{"compound": "HfSiO4", "space_group": "#141", "system": "defect pair of an Y substitutional on Hf and a La substitutional on Hf, minimum-energy configuration at every charge state", "method": "HSE06", "remark": "the supercell may bias an open shell's anisotropy; not checked against measurements", "gradient of formation energy against tensile biaxial strain, (001) plane, charge -1, p-type limit (EF at VBM) [meV/%]": -468, "minimum ∂E_form/∂ε over orientations, uniaxial tension along [100] with lateral relaxation, charge state -1, Fermi level at Ev [meV/%]": -238, "maximum strain derivative of the defect formation energy over orientations, uniaxial tension along [100], charge state -1, Fermi level at the VBM [meV/%]": -207}
{"compound": "β-Ga2O3", "space_group": "#12", "system": "defect pair of a Zn substitutional on Ga and a Fe substitutional on Ga, minimum-energy configuration at every charge state", "method": "DD-r2SCAN", "remark": "the supercell may bias an open shell's anisotropy; not checked against measurements", "slope of the defect formation energy versus biaxial strain in the (001) plane (tensile positive) for charge state 0 [meV/%]": -19, "strain derivative of the defect formation energy under uniaxial tension along [100], charge state 0 [meV/%]": -9}
{"compound": "ZrSiO4", "space_group": "#141", "system": "defect pair of a N substitutional on O and a La substitutional on Zr, minimum-energy configuration at every charge state", "method": "r2SCAN", "remark": "the pair may not be bound; the supercell may bias an open shell's anisotropy; not checked against measurements", "gradient of formation energy against tensile biaxial strain, (001) plane, charge -1, p-type limit (EF at VBM) [meV/%]": -354, "minimum ∂E_form/∂ε over orientations, uniaxial tension along [100] with lateral relaxation, charge state -1, Fermi level at Ev [meV/%]": -180, "maximum strain derivative of the defect formation energy over orientations, uniaxial tension along [100], charge state -1, Fermi level at the VBM [meV/%]": -158}
{"compound": "alpha-Al2O3", "space_group": "#167", "system": "defect pair of a Zr substitutional on Al and a La substitutional on Al, minimum-energy configuration at every charge state", "method": "r2SCAN", "remark": "the supercell may bias an open shell's anisotropy; not checked against measurements", "slope of the defect formation energy versus biaxial strain in the (001) plane (tensile positive) for charge state 0 [meV/%]": -1018, "strain derivative of the defect formation energy under uniaxial tension along [100], charge state 0 [meV/%]": -359}
{"compound": "low quartz (SiO2)", "system": "defect pair of a C substitutional on Si and an Al substitutional on Si, minimum-energy configuration at every charge state", "method": "r2SCAN", "remark": "the supercell may bias an open shell's anisotropy; not checked against measurements", "slope of the defect formation energy versus biaxial strain in the (001) plane (tensile positive) for charge state 0 [meV/%]": -19, "dE_f/dε for uniaxial stress ∥ [100] (ε > 0 in tension, q = 0, min. over orientations) [meV/%]": -28, "strain derivative of the defect formation energy for uniaxial stress along [100] (tensile strain positive), charge state 0, maximum over defect orientations [meV/%]": 29}
{"compound": "monoclinic ZrO2", "space_group": "P21/c", "system": "Ge on Zr's site next to Ge on Zr's site, in its lowest form at each charge", "method": "HSE06", "remark": "the supercell may bias an open shell's anisotropy; not checked against measurements", "gradient of formation energy against tensile biaxial strain, (001) plane, charge +1, p-type limit (EF at VBM) [meV/%]": 409, "strain sensitivity of the charged-state formation energy at the VBM, q = +1, uniaxial tensile stress along [100], signed per unit tensile strain [meV/%]": 75}
{"compound": "fluorite CaF2", "system": "defect pair of the F self-interstitial and the F self-interstitial, minimum-energy configuration at every charge state", "method": "r2SCAN", "remark": "the supercell may bias an open shell's anisotropy; not checked against measurements", "(dE_f/dε_∥)_min over orientations, (001) biaxial strain, tension positive, q = 0 [meV/%]": -131, "maximum dE_f/dε over defect orientations for biaxial tensile strain in the (001) plane, charge state 0 [meV/%]": -98, "dE_f/dε for uniaxial stress ∥ [110] (ε > 0 in tension, q = 0, min. over orientations) [meV/%]": -57, "strain derivative of the defect formation energy for uniaxial stress along [110] (tensile strain positive), charge state 0, maximum over defect orientations [meV/%]": -12}
{"compound": "rutile SnO2", "space_group": "#136", "system": "defect pair of a vacancy on the O sublattice and a Zn substitutional on Sn, minimum-energy configuration at every charge state", "method": "HSE06", "remark": "the supercell may bias an open shell's anisotropy; not checked against measurements", "gradient of formation energy against tensile biaxial strain, (001) plane, charge +1, p-type limit (EF at VBM) [meV/%]": -39, "minimum ∂E_form/∂ε over orientations, uniaxial tension along [100] with lateral relaxation, charge state +1, Fermi level at Ev [meV/%]": -11, "maximum strain derivative of the defect formation energy over orientations, uniaxial tension along [100], charge state +1, Fermi level at the VBM [meV/%]": -5}
{"compound": "ordered Hf0.5Zr0.5O2", "space_group": "#7", "system": "defect pair of a W substitutional on Hf and a La substitutional on Hf, chemically ordered alloy, most stable configuration at every charge state", "method": "HSE06", "remark": "the supercell may bias an open shell's anisotropy; not checked against measurements", "slope of the defect formation energy versus biaxial strain in the (001) plane (tensile positive) for charge state 0 [meV/%]": -168, "strain derivative of the defect formation energy under uniaxial tension along [100], charge state 0 [meV/%]": -46}
{"compound": "rhombohedral LaAlO3", "space_group": "#167", "system": "defect pair of a N substitutional on O and a N substitutional on O, minimum-energy configuration at every charge state", "method": "DD-r2SCAN", "remark": "rough, as the host's stress is far from linear; the supercell may bias an open shell's anisotropy; not checked against measurements", "gradient of formation energy against tensile biaxial strain, (001) plane, charge +2, p-type limit (EF at VBM) [meV/%]": -261, "minimum ∂E_form/∂ε over orientations, uniaxial tension along [100] with lateral relaxation, charge state +2, Fermi level at Ev [meV/%]": -79, "maximum strain derivative of the defect formation energy over orientations, uniaxial tension along [100], charge state +2, Fermi level at the VBM [meV/%]": -34}
{"compound": "MgO", "space_group": "#225", "system": "defect pair of a Ti substitutional on Mg and a B substitutional on Mg, minimum-energy configuration at every charge state", "method": "HSE06", "remark": "not checked against measurements", "lower bound over defect orientations of the formation energy change per unit tensile biaxial strain in the (001) plane, charge +3, Fermi level at VBM [meV/%]": -106, "biaxial strain coefficient of the defect formation energy ((001) plane, tensile positive), highest value over all orientations, charge state +3, Fermi energy at the valence-band edge [meV/%]": -73, "minimum ∂E_form/∂ε over orientations, uniaxial tension along [110] with lateral relaxation, charge state +3, Fermi level at Ev [meV/%]": -72, "maximum strain derivative of the defect formation energy over orientations, uniaxial tension along [110], charge state +3, Fermi level at the VBM [meV/%]": -4}